DFT results

The (101) surface of K2Hg2CdS4 (Pbcn) was studied in r2SCAN+rVV10, where its specific surface energy equals 0.36 J m-2.
Within r²SCAN, a CuAlS₂(211) slab (P4̄2c) (remark: may be polar) is found to have a specific surface energy of 0.85 J m-2.
a GaP(100) slab (Cm) was studied in r²SCAN, where its specific surface energy equals 0.60 J m-2. Measurements on GaP (F-43m) find a surface energy of 2.6 J/m² (single crystal, (100) face, indentation bend fracture).
Within r²SCAN, a TaC(202̄3) slab (P6₃/mmc) is found to have a specific surface energy of 2.70 J m-2. Experiment gives TaC (phase not stated) a mean surface energy of 1.29 J/m² (1373 K).
a stannite-type CuZn₂GaSe₄(101) slab was studied in r²SCAN, where its specific surface energy equals 0.52 J m-2.
a Mg₅Hg₂Ga(112) slab (I4/mcm) was studied in r²SCAN, where its specific surface energy equals 0.70 J m-2.
Within r2SCAN+rVV10, an AgGa₃(110) slab (Pm3̄m) is found to have a specific surface energy of 0.61 J m-2.
a Zn₃Be₂S₅(103̄) slab (P2₁) was studied in r²SCAN, where its specific surface energy equals 0.54 J m-2.
The (112) surface of Cu4SiS5 (I-4) was studied in r²SCAN, where its specific surface energy equals 0.58 J m-2.
Within r2SCAN+rVV10, a SiPF₇(111) slab (P2₁3) is found to have a specific surface energy of 0.11 J m-2.
a RbCuS(112̄2) slab (P6₃/mmc) (another cut) was studied in r²SCAN (remark: may be polar), where its specific surface energy equals 0.33 J m-2.
a B₂O₃(010) slab (Cc) was studied in r²SCAN, where its specific surface energy equals 0.82 J m-2. Experimentally, B2O3 (phase not stated) has a mean surface energy of 0.096 J/m² (solid).